CeN6Pr5 (#12) by r²SCAN -> minimum cerium–nitrogen bond distance d_min 2.48 Å, minimum praseodymium–nitrogen bond distance d_min 2.57 Å
P2S3Sc6Si (#12) by r²SCAN -> minimum scandium–phosphorus bond distance d_min 2.60 Å, minimum scandium–silicon bond distance d_min 2.63 Å, minimum scandium–sulfur bond distance d_min 2.66 Å
InIr3Sc4 (#123) by r²SCAN -> minimum scandium–iridium bond distance d_min 2.80 Å, minimum scandium–indium bond distance d_min 2.91 Å
Cs3CeY3Se8 (R-3m) by r2SCAN+rVV10 -> minimum cerium–selenium bond distance d_min 2.87 Å, minimum yttrium–selenium bond distance d_min 2.87 Å, minimum cesium–selenium bond distance d_min 3.59 Å
Mn6Sn6Zr (#191) by r²SCAN -> minimum manganese–tin bond distance d_min 2.76 Å, minimum zirconium–tin bond distance d_min 3.00 Å
BiHfTi4 (#12) by r²SCAN -> shortest Ti–Ti bond length 2.82 Å, minimum hafnium–titanium bond distance d_min 2.97 Å, minimum titanium–bismuth bond distance d_min 3.00 Å
C16H16N2O5Zn (#2) by r2SCAN+rVV10 -> minimum hydrogen–oxygen bond distance d_min 0.97 Å, minimum hydrogen–carbon bond distance d_min 1.08 Å, minimum carbon–oxygen bond distance d_min 1.25 Å, shortest C–C bond length 1.33 Å, minimum nitrogen–carbon bond distance d_min 1.34 Å, minimum zinc–oxygen bond distance d_min 1.98 Å
LiPm2S4Tl (#63) by r2SCAN+rVV10 -> minimum lithium–sulfur bond distance d_min 2.36 Å, minimum promethium–sulfur bond distance d_min 2.79 Å, minimum thallium–sulfur bond distance d_min 3.16 Å
In(SeH)Se (Cc) by r2SCAN+rVV10 -> minimum hydrogen–selenium bond distance d_min 1.48 Å, minimum indium–selenium bond distance d_min 2.52 Å
GaMoRh6 (#123) by r²SCAN -> minimum molybdenum–rhodium bond distance d_min 2.68 Å, shortest Rh–Rh bond length 2.68 Å, minimum rhodium–gallium bond distance d_min 2.70 Å
Ba5Mg4Zn4 (#87) by r²SCAN -> minimum magnesium–zinc bond distance d_min 2.82 Å, minimum barium–zinc bond distance d_min 3.38 Å
H2O5Si2 (#5) by r2SCAN+rVV10 -> minimum hydrogen–oxygen bond distance d_min 0.99 Å, minimum silicon–oxygen bond distance d_min 1.61 Å
At2O7Ti (#63) by r²SCAN -> minimum titanium–oxygen bond distance d_min 1.90 Å, minimum astatine–oxygen bond distance d_min 1.97 Å
Br4MgNa2 (#65) by r2SCAN+rVV10 -> minimum magnesium–bromine bond distance d_min 2.68 Å, minimum sodium–bromine bond distance d_min 2.90 Å
AlCo2Mg (#123) by r²SCAN -> minimum cobalt–aluminum bond distance d_min 2.48 Å, minimum magnesium–cobalt bond distance d_min 2.66 Å
AuBr5Ga (#15) by r2SCAN+rVV10 -> minimum gallium–bromine bond distance d_min 2.28 Å, minimum gold–bromine bond distance d_min 2.48 Å
GdIr2Si2 (#129) by r²SCAN -> minimum iridium–silicon bond distance d_min 2.38 Å, minimum gadolinium–iridium bond distance d_min 3.14 Å
Al3Au2Sr2 (#12) by r²SCAN -> minimum gold–aluminum bond distance d_min 2.57 Å, minimum strontium–gold bond distance d_min 3.27 Å
Co2LaZn (#51) by r²SCAN -> shortest Co–Co bond length 2.41 Å, minimum cobalt–zinc bond distance d_min 2.56 Å, minimum lanthanum–cobalt bond distance d_min 2.86 Å
Mn(C3H6O)2(SCN)2 (#2) by r2SCAN+rVV10 -> minimum hydrogen–carbon bond distance d_min 1.09 Å, minimum nitrogen–carbon bond distance d_min 1.17 Å, minimum carbon–oxygen bond distance d_min 1.23 Å, minimum carbon–sulfur bond distance d_min 1.62 Å, minimum nitrogen–manganese bond distance d_min 2.08 Å
As3Ca3NbO (#62) by r²SCAN -> minimum niobium–oxygen bond distance d_min 1.90 Å, minimum calcium–oxygen bond distance d_min 2.36 Å, minimum niobium–arsenic bond distance d_min 2.43 Å
hcp iron (#194) by r²SCAN -> shortest Fe–Fe bond length 2.53 Å
O4SbTa (#36) by r²SCAN -> minimum tantalum–oxygen bond distance d_min 1.86 Å, minimum antimony–oxygen bond distance d_min 1.98 Å
Fe5Ni2Pt (#139) by r²SCAN -> minimum iron–nickel bond distance d_min 2.50 Å, minimum iron–platinum bond distance d_min 2.54 Å